Computed values

According to r²SCAN, CdMoF6 [R-3, No. 148] (same cell size and shape as ZnMoF6) has a density of states N(E) averaged over approximately EF ± 0.2 eV of 0.919 states/eV per atom, a spin polarisation in the vicinity of the Fermi level of 100 % and a maximum local spin moment of 1.742 μ_B.
At the LDA level, Cu2CdSnSe4 [Pmm2, No. 25] (under +4.5% shear between [001] and [010]) shows a density of states N(E) averaged over approximately EF ± 0.2 eV of 0.105 states/eV per atom, a strain-induced change in total energy of 3.790 meV/atom and a shearing stress (τ) of 1.121 GPa.
According to r²SCAN, CaIn2Pb [P4/mmm, No. 123] has a density of states N(E) averaged over approximately EF ± 0.2 eV of 0.413 states/eV per atom, a mean carrier speed at the Fermi energy of 8.446 10⁵ m/s, a G_Hill of 17.92 GPa, a Young's modulus (Voigt–Reuss–Hill average) of 47.15 GPa, a C11 of 63.78 GPa and a C12 of 31.41 GPa.
According to r2SCAN+D3(BJ), NbMoS2Se2 [R3m, No. 160] has a density of states N(E) averaged over approximately EF ± 0.2 eV of 0.465 states/eV per atom.
At the LDA level, α-Sr2VO4 [I4/mmm] (-0.5% biaxial strain in the (100) plane) shows a density of states N(E) averaged over approximately EF ± 0.2 eV of 0.331 states/eV per atom, a spin polarisation in the vicinity of the Fermi level of 80.36 % and a maximum local spin moment of 0.670 μ_B.
According to PBEsol, β-W-type Nb3In (uniaxial strain ε = +0.75% along [110]) has a density of states N(E) averaged over approximately EF ± 0.2 eV of 1.504 states/eV per atom, a strain-induced change in total energy of -0.700 meV/atom and a longitudinal stress in uniaxial tension (+) or compression (−) of -0.948 GPa.
At the r²SCAN level, Mn2S3 [R-3c, No. 167] (biaxially strained by -1.5% in the (0001) plane) shows a density of states N(E) averaged over approximately EF ± 0.2 eV of 0.433 states/eV per atom and a maximum local spin moment of 2.832 μ_B.
According to r²SCAN, Sc5HfLi4 [P4/mmm] (on the lattice of Sc5HfCu4) has a density of states N(E) averaged over approximately EF ± 0.2 eV of 1.183 states/eV per atom, a G_Hill of 26.86 GPa, a Young's modulus (Voigt–Reuss–Hill average) of 72.02 GPa, a C11 of 105.2 GPa, a C12 of 58.02 GPa and a C13 of 64.72 GPa.
According to r²SCAN, MgAuP [P6_3/mmc, No. 194] has a density of states N(E) averaged over approximately EF ± 0.2 eV of 0.144 states/eV per atom.
According to PBEsol, Ba2UCoO6 [Fm-3m, No. 225] (remark: doubtful) has a density of states N(E) averaged over approximately EF ± 0.2 eV of 0.557 states/eV per atom and a spin polarisation in the vicinity of the Fermi level of -97.44 %.
According to HSE06, LaIrAl6 [P4/mmm, No. 123] has a density of states N(E) averaged over approximately EF ± 0.2 eV of 0.261 states/eV per atom.
According to r2SCAN+rVV10, V5ReRu4 [P4/mmm, No. 123] has a density of states N(E) averaged over approximately EF ± 0.2 eV of 1.318 states/eV per atom.
According to r2SCAN+SOC, UReB3 [P6_3/mmc, No. 194] (biaxially strained by +3.6% in the (0001) plane) has a density of states N(E) averaged over approximately EF ± 0.2 eV of 0.952 states/eV per atom, a strain-induced change in total energy of 55.38 meV/atom and an average of the two in-plane principal stresses (tension taken as positive) of 20.12 GPa.
At the rev-vdW-DF2 level, NbSn2S2Se4 [C2/m, No. 12] shows a density of states N(E) averaged over approximately EF ± 0.2 eV of 0.295 states/eV per atom.
According to PBEsol+SOC, PaAsSe [P4/nmm, No. 129] (remark: doubtful) has a density of states N(E) averaged over approximately EF ± 0.2 eV of 1.745 states/eV per atom, a maximum local spin moment of 0.096 μ_B and a maximum absolute local orbital moment of 0.087 μ_B.
At the vdW-DF level, CaCu3PdZn2 [Fmm2, No. 42] (biaxially strained by -1.6% in the (001) plane) (remark: doubtful) shows a density of states N(E) averaged over approximately EF ± 0.2 eV of 0.333 states/eV per atom.